First-principles data

DFT (PBEsol) run on Fr2SiCl6 (Fm-3m), neutral francium-site vacancy, 36 atoms/cell finished: net spin magnetic moment per cell = 0.997 μ_B, maximum spin magnetic moment on a single atom = 0.038 μ_B
DFT (PBEsol) run on Rb2CaBr4 (C2/m), selenium incorporated on the bromine sublattice (next to 2 Ca), 1/20 substitution finished: net spin magnetic moment per cell = 1 μ_B
DFT (r2SCAN) run on Cs2AgCuBr6 (I4/mmm), barium incorporated on the cesium sublattice, dopant: Ba, 25% (remark: doubtful: the moment doesn't fit the electron count, so bands are partly filled on this k-mesh) finished: net spin magnetic moment per cell = 1.556 μ_B, maximum spin magnetic moment on a single atom = 0.319 μ_B
DFT (LDA) run on Ag4TiSe4 (I-4), I substituting for Se, 1 in 20 (remark: doubtful) finished: net spin magnetic moment per cell = 0.000 μ_B, maximum spin magnetic moment on a single atom = 0.000 μ_B
DFT (PBEsol) run on AgCu2BiF8 (I-4), neutral silver antisite on the copper site (site 2 of 2), 24 atoms/cell finished: net spin magnetic moment per cell = 2.005 μ_B, maximum spin magnetic moment on a single atom = 0.660 μ_B
r2SCAN+D4 run on PbFCl-type calcium hydride chloride, neutral calcium-site vacancy, 48 atoms/cell finished: net spin magnetic moment per cell = 2 μ_B, maximum spin magnetic moment on a single atom = 0.260 μ_B
Hartree-Fock run on GdPS (Pnma), selenium incorporated on the sulfur sublattice (site 2 of 2), 1/16 substitution finished: net spin magnetic moment per cell = 112 μ_B, maximum spin magnetic moment on a single atom = 7.068 μ_B
optB86b-vdW run on Cu2CdSiS4 (Pmn21), Sb substituting for Cd, 1 in 4 finished: net spin magnetic moment per cell = 0.998 μ_B, maximum spin magnetic moment on a single atom = 0.232 μ_B
SCAN+rVV10 run on KNa2BiBr6 (R3), neutral Na vacancy (site 2 of 2), 30-atom cell finished: net spin magnetic moment per cell = 1 μ_B, maximum spin magnetic moment on a single atom = 0.081 μ_B
r2SCAN+rVV10 run on RbSb (P212121), lead incorporated on the antimony sublattice (7-fold site), 1/16 substitution finished: net spin magnetic moment per cell = 1 μ_B, maximum spin magnetic moment on a single atom = 0.258 μ_B
DFT (PBEsol) run on trigonal silver fulminate (AgNCO) (R-3), phosphorus incorporated on the oxygen sublattice, 1/6 substitution (remark: doubtful) finished: net spin magnetic moment per cell = 0.499 μ_B, maximum spin magnetic moment on a single atom = 0.059 μ_B
BEEF-vdW run on akimotoite (magnesium metasilicate) (R-3), iron incorporated on the silicon sublattice, 1/14 substitution finished: net spin magnetic moment per cell = 2 μ_B, maximum spin magnetic moment on a single atom = 1.769 μ_B